Calculated properties

| compound | space group | system | functional | remark | result |
|---|---|---|---|---|---|
| monoclinic β-Ga2O3 (C2/m) with 8.33% of the Ga atoms replaced by Re (3.2×10²¹ cm⁻³) | - | neutral dopant in a periodic supercell, site coordinated by 6 O, undoped r2SCAN lattice parameters, without SOC | LAK on r²SCAN geometries | not checked against measurements; dopant states pin the Fermi level, so the carrier count is an estimate | mean position of the second-lowest minority-spin-channel Re-d state in the conduction band with respect to the valence-band top 5.54 eV; lower band edge of the second-lowest Re d minority-spin level in the CB above the VB edge 5.22 eV; upper edge of the second-lowest spin-minority Re d level lying in the CB, above E_VBM 5.91 eV; filling of the second-lowest minority-spin Re d level in the conduction band 0.0 %; Re character of the second-lowest minority-spin Re-d level in the CB 74 % |
| hafnium oxide | Pca2_1 | La–Ta defect pair (La_Hf–Ta_Hf), charge -3, spin 1/2, about C1 symmetry, nucleus: O with 1 Ta at 2.05 Å, 2 Hf at 2.07 Å and 1 La at 2.57 Å, 2.05 Å from the atom with the most spin | DD-PBE0 on HSE06 geometries | the electron may be partly the host's own; the sign means little, as η is near 1 | nuclear quadrupole coupling constant of ¹⁷O -1.31 MHz |
| RuAl(110) slab with Al/Ru termination and an Al(CH3) adsorbate layer | - | periodic surface cell of 1.01 square nanometres | r²SCAN+rVV10//rev-vdW-DF2 | not checked against measurements; a forced packing, past saturation; the slab's lower magnetic state isn't used | adlayer formation energy per adsorbate at 10.9/nm², with bulk Al, gaseous CH4 and gaseous H2 as reference states -0.66 eV; adlayer formation energy per adsorbate at 11.8/nm², with bulk Al, gaseous CH4 and gaseous H2 as reference states -0.33 eV |
| zinc-blende indium phosphide | F-43m | H interstitial, in the q = +1 charge state | HSE06 (partly with r²SCAN force constants) + T-matrix | not checked against measurements; the defect's scattering is probably a little low; a charged defect's resonance can depend on the cell's size; rough, as an atom is too loosely held to be harmonic | frequency of the lowest phonon-scattering resonance, sharp or broad, determined from scattering phase shifts 1.5 THz |
| HfAl2O5 (amorphous) | - | one Kr atom, at one cell's bottleneck, in a ring of 5 Al and 5 O atoms, centred 1.17 Å from the nearest atom of the undisturbed glass, closest contact Kr to Al 2.48 Å | r²SCAN on r²SCAN+rVV10 geometries | not checked against measurements; a learned potential made the glass; bonds of the glass change; a lower path may be missing | gas permeation barrier, taken as the maximum insertion energy along the easiest path through the glass with respect to the free gas 6.40 eV; diffusion activation energy E_D (maximum along the most favourable pathway through the glass, measured from the most stable site) 4.39 eV |
| inward diffusion of Cl at the Ni-terminated δ-Ni2Si(100) surface | - | axes b < a < c, 1.9 Cl atoms/nm², from its most stable site on the surface to that 2.15 to 4.3 Å deep | BEEF-vdW on rescaled rev-vdW-DF2 geometries | not checked against measurements; a whole plane shifted sideways, so it may depend on the slab's size; the saddle leads to a state with a displaced host atom | energy barrier for the entire pathway, neglecting zero-point vibrational energy 7.52 eV |
| indium gallium oxide (amorphous, 1 In per 5 Ga) | - | O atom (bonded to 1 In and 2 Ga; 3.54 Å from the defect) at an O vacancy holding one H (charge -1; as H on metal; the missing O was bonded to 1 In and 2 Ga; nearest metals Ga at 1.4 Å, Ga at 1.6 Å, In at 2.4 Å, Ga at 2.9 Å and Ga at 3.4 Å) | r2SCAN meta-GGA | such values missed their lab check; a learned potential made the glass; metals trap two of the electrons, and in HSE06 such forms are almost never as stable as charge +1; the sign means little, as η is near 1 | oxygen-17 quadrupolar coupling C_Q 5.11 MHz; η (EFG) 0.90 |
| diamond (carbon) | - | substitutional Pd, charge state -2, S = 1, approximately C_3v symmetry | DD-PBE0 on HSE06 geometries | - | total spin population on the C atoms 1.38 electrons; total spin population on the Pd atoms 0.62 electrons |
| amorphous Si3N4 with 4.3 NH2 and 4.3 NH per nm² | - | etch step (*N)3Si(NH2) + HF(g) → (*N)2SiF(NH2) + *NH (HF breaking the Si-N back bond, with a neighbouring group of the surface as the proton's relay), at the Si that starts bonded to N at 1.72, N at 1.75, N at 1.77 and N at 1.77 Å, whose 1.77 Å bond breaks, 1.16 nm² cell | HSE06-D3(BJ)//r²SCAN+rVV10 | r2SCAN+rVV10 missed its lab check on barriers; a barrierless path may exist; a higher saddle may lie on the way; its edge-sharing tetrahedra may be unusually reactive; one patch of a glass that a learned potential made; one site of one small amorphous model; the saddle covers only a later part of the step; the saddle covers only part of the step; the surface is metastable, as it has a lower form | E_a,rev 2.29 eV |
| low-cristobalite SiO2(101) carrying 4.9 single silanol (≡Si–OH) sites per nm² | - | etch step (*NH)SiF3 + H2O(g) → *NH2 + SiF3(OH)(g) (H2O breaking the last Si-N back bond), lateral cell size: 1.63 nm² | HSE06-D3(BJ)//r²SCAN+rVV10 with a ωB97M-V cluster correction | not checked against measurements; the reference surface relaxed to a lower form | energy of adsorption before reaction (negative = favourable) -0.67 eV; E(separated products) − E(separated reactants) 0.03 eV; ΔE (separated reactants → adsorbed products) -0.92 eV |
| *SiF3I → *SiF2I + *F on Mo5Si3(110) (Si-terminated) | - | - | rev-vdW-DF2 | this method missed its lab check; the saddle is mainly another motion than the bond's breaking | E_a from the adsorbed reactant 0.96 eV; transition-state level on the energy profile, with the gas-phase reactant as zero 0.59 eV |
| SiHMe3 adsorbed on GaN(0001), with NH2 on three in four of the top Ga atoms and NH3 on the rest | - | 0.95 intact molecules per nm² | r²SCAN+rVV10 | not checked against measurements; the slab has an unscreened polarization field | adsorption energy (negative if bound) -0.37 eV |
| LaCl3(10-10) | - | reaction La(SMe2)* + 3 Cl* → La vacancy + LaCl3(SMe2)(g) at a top La atom (originally bonded to 8 Cl), in-plane supercell area: 1.96 nm2 | ωB97M-V//r²SCAN+rVV10 | not checked against measurements | energy required for desorption of the etch product 5.40 eV |
| amorphous In-Ga oxide (In:Ga = 1:2) | - | O atom (bonded to 1 In and 2 Ga at 1.84 to 2.13 Å), defect-free, quenched sample 5 | r²SCAN with semicore states | such values missed their lab check; a learned potential made the glass | oxygen-17 quadrupolar coupling C_Q 5.45 MHz |
| single Ti adatom at a square-microfacet (A-type) step on the Au(111) surface | - | - | r²SCAN+rVV10 | this method missed its lab check on barriers; the adatom is metastable, as it's lower once it enters or rearranges the surface; it may sink or react before it hops | hop barrier on the terrace at the top of the step 0.084 eV; edge-diffusion activation barrier at the lower step edge (hop mechanism) 0.532 eV; activation energy for hopping down over the step edge, starting at the upper edge 0.597 eV; ΔE_ES for the hopping mechanism, E_TS(descent) − E_TS(terrace) 0.513 eV |
| HfZrO4 | Pc | La on Hf's site next to Ta on Hf's site, polar orthorhombic phase, Hf and Zr in alternate (001) planes, charge -1, spin 1/2, about C1 symmetry, nucleus: O with 1 Ta at 1.97 Å, 1 Zr at 2.08 Å and 1 La at 2.40 Å, 1.97 Å from the atom with the most spin | r²SCAN on HSE06 geometries | - | nuclear quadrupole coupling constant of ¹⁷O 2.23 MHz; local spin population from Voronoi analysis 0.046 electrons |
| surface reaction MoO2Br2(ad) → MoO2Br(ad) + Br(ad) on the Si termination of tetragonal MoSi2(112) in the presence of preadsorbed Si (16.9 atoms per nm²) | - | periodic surface cell of 1.24 square nanometres | rev-vdW-DF2 | this method missed its lab check on clean surfaces' barriers; the layer has a lower arrangement that the search missed; the surface itself rearranges; counts from the reactant's rearranged layer; the top may be too high, as its layer is in a higher form than the reactant's | transition-state level on the energy profile, with the gas-phase reactant as zero -2.35 eV; transition-state destabilization relative to the clean surface, both energies referenced to the gas (positive = less stable) 0.58 eV |
| the reaction N2O* → N2* + O* on Mo(110) precovered with 8.9 Cl per nm² | - | 1.12 nm² cell | RPBE//rev-vdW-DF2 | the barrier may be far too high, as the path may not begin at the reactant's lowest pose; the layer rearranges into a higher form than its reference, and a lower one may exist | transition-state level on the energy profile, with the gas-phase reactant as zero 0.92 eV |
| bare Cu(100) | - | ordered monolayer of the alcohol C12H26O (R-OH → RO* + ½ H2, R = dodecyl), 5.26 molecules per nm², 2 per cell | optB88-vdW on rev-vdW-DF2 geometries | this kind of calculation missed its lab check; such changes were mostly too negative; noisy by about 0.05 eV | change in work function after coating (Δφ) -1.17 eV |
| Ni3Si | Pm-3m | dissolved Zn, rich limits set by the pure elements or spontaneous vacancies, ignoring other compounds | r2SCAN meta-GGA | not checked against measurements | equilibrium E_a for interstitial diffusion from the ground-state site, Ni-rich 5.14 eV; equilibrium E_a for interstitial diffusion from the ground-state site, Si-rich 4.91 eV |
| single rhodium adatom on the clean (100) surface of germanium with a p(2×2) buckled-dimer reconstruction | - | reacted surface configurations included | DFT (PBEsol) | the same calculation in r2SCAN+rVV10 missed its lab check; an atom lies within the surface; it reacts with the surface, and a lower structure may well be missing | E_b = E_slab + E_atom − E_slab+atom 7.30 eV |
| 4H-SiC | P63mc | C on Si's site next to Ga on Si's site, 4H polytype, charge 0, spin 1/2, on the hexagonal site of Si and the quasi-cubic site of Si, about Cs symmetry, nucleus: C with 4 Si at 1.89 Å, 6.3 Å from the atom with the most spin, mean of 2 alike | HSE06 hybrid DFT | - | ¹³C hyperfine tensor eigenvalue with the smallest absolute value 0.23 MHz; middle principal component of the carbon-13 HFC tensor (ordered by magnitude) 0.25 MHz; largest-magnitude principal component of the carbon-13 HFC tensor 9.47 MHz; part of the ¹³C hyperfine constant a_iso due to core-electron spin polarization -3.44 MHz |
| reaction of ZnCl2 with Si2Cl6 to form Zn(SiCl3)Cl and SiCl4 in the gas phase | - | - | PBE0-D3(BJ)//ωB97X-D3(BJ) | not checked against measurements | enthalpy of the singlet transition state relative to the separated reactants at 298 K 138.9 kJ mol⁻¹ |
| reaction of H2O2 with Sn(OH)(OSnOH) in water to give Sn(OH)(OOH) and Sn(OH)2 | - | 1 molar in pure water, molecules treated as undissociated, explicit solvent omitted | DLPNO-CCSD(T)/CBS//B3LYP-D4 plus ωB97M-V/SMD solvation | checked against only a few measurements | reaction free energy at 25 °C -0.1 kJ mol⁻¹ |